When Ba2ScNbO6 (barium scandium niobium oxide) (P-3m1, #164) is calculated with r²SCAN, the formation energy is -3.38 eV/atom. When BiLa2O3Br3 (P21/m, #11) is calculated with r²SCAN, the formation energy is -2.62 eV/atom. We ran r²SCAN on MgV4O5 (magnesium vanadium oxide) (C2/m, #12) and found that its formation energy is -2.36 eV/atom. When Rh3Te4 (rhodium telluride) (C2/m, #12) is calculated with GGA-PBE, the formation energy is -0.37 eV/atom. When BiGaF6 (bismuth gallium fluoride) (R-3, #148) is calculated with r²SCAN, the formation energy is -2.65 eV/atom. We ran r2SCAN+rVV10 on K2TcF6 (potassium hexafluorotechnetate(IV)) (P-3m1, #164) and found that its formation energy is -2.89 eV/atom. We ran r²SCAN on the Zr-Os compound Zr5Os3 (P63/mcm, #193) and found that its formation energy is -0.40 eV/atom. When CsBeCl3 (cesium beryllium chloride) (P31, #144) is calculated with r2SCAN+rVV10, the formation energy is -2.01 eV/atom. When KZnCrO3 (potassium zinc chromium oxide) (R3m, #160) is calculated with r²SCAN, the formation energy is -1.96 eV/atom. We ran GGA-PBE on Li2SnS3 (Cmc21) and found that its formation energy is -0.91 eV/atom. We ran HSE on KCuF4 (potassium copper fluoride) (I4/mcm, #140) and found that its formation energy is -2.02 eV/atom. When CdFeF4 (cadmium iron fluoride) (I41, #80) is calculated with r2SCAN+U, the formation energy is -2.49 eV/atom. We ran r2SCAN+rVV10 on RbFeCl4 (rubidium tetrachloroferrate(III)) (I-42m, #121) and found that its formation energy is -1.60 eV/atom. When TiNb3Re4C2 (titanium niobium rhenium carbide) (P4mm, #99) (non-spin-polarized) is calculated with r²SCAN, the formation energy is -0.42 eV/atom. When Ba2CdH6 (barium cadmium hydride) (I4/mmm, #139) is calculated with HSE, the formation energy is -0.37 eV/atom. We ran r²SCAN on AlKICl3 (Pna21, #33) and found that its formation energy is -1.79 eV/atom. When BaVO3 (Pm-3m) is calculated with r2SCAN+U+rVV10, the formation energy is -2.90 eV/atom. We ran HSE on BiCuO2 (bismuth copper oxide) (P4/nmm, #129) and found that its formation energy is -0.59 eV/atom. We ran r²SCAN on CaTmNiGe3 (Pmmn) and found that its formation energy is -0.69 eV/atom. We ran GGA-PBE on CoHoBS (P4/nmm, #129) and found that its formation energy is -1.07 eV/atom. We ran r2SCAN+rVV10 on Cu2WS4 (copper tungsten sulfide) (P-42m, #111) and found that its formation energy is -0.51 eV/atom. When PbGa2O4 (lead gallium oxide) (Ama2, #40) is calculated with r2SCAN+rVV10, the formation energy is -1.87 eV/atom. We ran r2SCAN+rVV10 on CsTl2SbTe4 (I-42m) and found that its formation energy is -0.41 eV/atom. We ran r2SCAN+rVV10 on Hg2BrCl (P213, #198) and found that its formation energy is -0.52 eV/atom.